Calculated properties

gaseous AlMeI2 (name: diiodo(methyl)aluminium) was studied in G0W0@ωB97X-D3(BJ)//ωB97X-D3(BJ) (remark: not checked against measurements), where its ionisation energy of occupied level 2, counted from the highest, degenerate levels grouped equals 10.0 eV, its ionisation energy of occupied level 3, counted from the highest, degenerate levels grouped equals 10.1 eV, its ionisation energy of occupied level 4, counted from the highest, degenerate levels grouped equals 10.5 eV, its ionisation energy of occupied level 5, counted from the highest, degenerate levels grouped equals 11.3 eV, its ionisation energy of occupied level 6, counted from the highest, degenerate levels grouped equals 11.4 eV and its ionisation energy of occupied level 7, counted from the highest, degenerate levels grouped equals 13.9 eV.

Within G0W0@ωB97X-D3(BJ)//ωB97X-D3(BJ), gaseous SnH2(NHMe2) (name: (dimethylamine)dihydridotin) (remark: not checked against measurements) is found to have an ionisation energy of occupied level 2, counted from the highest, degenerate levels grouped of 9.9 eV, an ionisation energy of occupied level 3, counted from the highest, degenerate levels grouped of 11.0 eV, an ionisation energy of occupied level 4, counted from the highest, degenerate levels grouped of 14.2 eV, an ionisation energy of occupied level 5, counted from the highest, degenerate levels grouped of 14.6 eV, an ionisation energy of occupied level 6, counted from the highest, degenerate levels grouped of 15.0 eV and an ionisation energy of occupied level 7, counted from the highest, degenerate levels grouped of 16.3 eV.

Within G0W0@ωB97X-D3(BJ)//ωB97X-D3(BJ), gaseous AlCl2(dmp) (name: dichloro(3-dimethylaminopropyl)aluminium) (remark: not checked against measurements) is found to have an ionisation energy of occupied level 2, counted from the highest, degenerate levels grouped of 10.8 eV, an ionisation energy of occupied level 3, counted from the highest, degenerate levels grouped of 11.1 eV, an ionisation energy of occupied level 4, counted from the highest, degenerate levels grouped of 11.2 eV, an ionisation energy of occupied level 5, counted from the highest, degenerate levels grouped of 11.6 eV, an ionisation energy of occupied level 6, counted from the highest, degenerate levels grouped of 12.0 eV and an ionisation energy of occupied level 7, counted from the highest, degenerate levels grouped of 12.6 eV.

Within G0W0@ωB97X-D3(BJ)//ωB97X-D3(BJ), gaseous Al(SH) (name: (sulfanyl)aluminium) (remark: not checked against measurements) is found to have an ionisation energy of occupied level 2, counted from the highest, degenerate levels grouped of 10.0 eV, an ionisation energy of occupied level 3, counted from the highest, degenerate levels grouped of 12.5 eV, an ionisation energy of occupied level 4, counted from the highest, degenerate levels grouped of 14.1 eV and an ionisation energy of occupied level 5, counted from the highest, degenerate levels grouped of 22.1 eV.

Within G0W0@ωB97X-D3(BJ)//ωB97X-D3(BJ), gaseous Al(NCO) (name: (isocyanato)aluminium) (remark: not checked against measurements) is found to have an ionisation energy of occupied level 2, counted from the highest, degenerate levels grouped of 11.3 eV, an ionisation energy of occupied level 3, counted from the highest, degenerate levels grouped of 15.8 eV, an ionisation energy of occupied level 4, counted from the highest, degenerate levels grouped of 17.0 eV, an ionisation energy of occupied level 5, counted from the highest, degenerate levels grouped of 18.2 eV, an ionisation energy of occupied level 6, counted from the highest, degenerate levels grouped of 28.6 eV and an ionisation energy of occupied level 7, counted from the highest, degenerate levels grouped of 33.8 eV.

Within G0W0@ωB97X-D3(BJ)//ωB97X-D3(BJ), gaseous Te(SiH3)Cl (name: chloro(silyl)tellurium) (remark: not checked against measurements) is found to have an ionisation energy of occupied level 2, counted from the highest, degenerate levels grouped of 10.4 eV, an ionisation energy of occupied level 3, counted from the highest, degenerate levels grouped of 12.1 eV, an ionisation energy of occupied level 4, counted from the highest, degenerate levels grouped of 12.3 eV, an ionisation energy of occupied level 5, counted from the highest, degenerate levels grouped of 12.8 eV, an ionisation energy of occupied level 6, counted from the highest, degenerate levels grouped of 13.2 eV and an ionisation energy of occupied level 7, counted from the highest, degenerate levels grouped of 13.5 eV.

Within G0W0@ωB97X-D3(BJ)//ωB97X-D3(BJ), gaseous SnF4(PH3) (name: tetrafluoro(phosphine)tin) (remark: not checked against measurements) is found to have an ionisation energy of occupied level 2, counted from the highest, degenerate levels grouped of 14.3 eV, an ionisation energy of occupied level 3, counted from the highest, degenerate levels grouped of 14.8 eV, an ionisation energy of occupied level 4, counted from the highest, degenerate levels grouped of 16.0 eV, an ionisation energy of occupied level 5, counted from the highest, degenerate levels grouped of 16.2 eV, an ionisation energy of occupied level 6, counted from the highest, degenerate levels grouped of 18.6 eV and an ionisation energy of occupied level 7, counted from the highest, degenerate levels grouped of 23.3 eV.

gaseous SnMe3(OCH2CF3) (name: trimethyl(2,2,2-trifluoroethoxo)tin) was studied in G0W0@ωB97X-D3(BJ)//ωB97X-D3(BJ) (remark: not checked against measurements), where its ionisation energy of occupied level 2, counted from the highest, degenerate levels grouped equals 10.4 eV, its ionisation energy of occupied level 3, counted from the highest, degenerate levels grouped equals 11.1 eV, its ionisation energy of occupied level 4, counted from the highest, degenerate levels grouped equals 13.8 eV, its ionisation energy of occupied level 5, counted from the highest, degenerate levels grouped equals 14.2 eV, its ionisation energy of occupied level 6, counted from the highest, degenerate levels grouped equals 14.3 eV and its ionisation energy of occupied level 7, counted from the highest, degenerate levels grouped equals 14.4 eV.